{"formula": "TaN", "sg": "No. 189", "case": "Ag-on-Ta substitution (3-fold site), 1 in every 18 substituted", "xc": "r2SCAN+SOC", "DOS near E_F (about ±0.4 eV) [states/eV per atom]": 0.195}
{"formula": "FeZnSnO4", "sg": "No. 74", "case": "neutral interstitial Ar, 28 atoms per supercell", "xc": "DFT-PBEsol", "DOS near E_F (about ±0.4 eV) [states/eV per atom]": 0.184, "spin polarisation near the Fermi level [%]": -86.96, "total spin moment per cell [μB]": 16.17, "largest on-site spin moment [μB]": 3.446}
{"formula": "TaVW4", "sg": "No. 123", "case": "neutral Ta-on-W antisite defect (next to 4 Ta, 1 V and 9 W), 24 atoms per supercell", "xc": "HISS", "DOS near E_F (about ±0.4 eV) [states/eV per atom]": 0.497}
{"formula": "TaMo3Se7Te", "sg": "Cm", "case": "neutral Se vacancy (site 3 of 7), 24-atom cell", "xc": "rev-vdW-DF2", "DOS near E_F (about ±0.4 eV) [states/eV per atom]": 0.267}
{"formula": "FeCo7Ni2", "sg": "P3m1", "case": "Ru substituting for Co (site 2 of 7), 14.3% Ru", "xc": "HSE12s", "DOS near E_F (about ±0.4 eV) [states/eV per atom]": 0.363, "spin polarisation near the Fermi level [%]": -34.95, "total spin moment per cell [μB]": 20, "largest on-site spin moment [μB]": 3.466}
{"formula": "Hf3TaS2Se6", "sg": "No. 10", "xc": "HLE17", "DOS near E_F (about ±0.4 eV) [states/eV per atom]": 0.344}
{"formula": "CaAu2In", "sg": "No. 225", "case": "Ga-on-Au substitution, 1 in every 16 substituted", "xc": "DFT-r2SCAN", "DOS near E_F (about ±0.4 eV) [states/eV per atom]": 0.359}
{"formula": "SrMgPd", "sg": "Pnma", "xc": "r2SCAN+D3(BJ)-ATM", "DOS near E_F (about ±0.4 eV) [states/eV per atom]": 0.418}
{"formula": "Mg15AgSi8", "sg": "No. 8", "xc": "DFT-PBEsol", "DOS near E_F (about ±0.4 eV) [states/eV per atom]": 0.256}
{"formula": "Ba2SrPt7B2", "sg": "No. 12", "case": "neutral B self-interstitial, 36 atoms per supercell", "xc": "BEEF-vdW", "DOS near E_F (about ±0.4 eV) [states/eV per atom]": 0.294}
{"formula": "NbS", "sg": "P3m1", "case": "Ni substituting for Nb, 1 in 18", "xc": "GFN1-xTB (tight binding)", "remark": "doubtful: it relaxed to a cell whose proportions differ from the given one's by over 8%", "DOS near E_F (about ±0.4 eV) [states/eV per atom]": 1.564}
{"formula": "ZrSnSe4", "case": "2D sheet", "xc": "DFT-r2SCAN", "DOS near E_F (about ±0.4 eV) [states/eV per atom]": 0.196}